Calculated properties

r²SCAN gives ordered Ta$_{0.4}$Nb$_{0.6}$P in C2/m, No. 12 an atomic volume of 16.3 Å³/atom.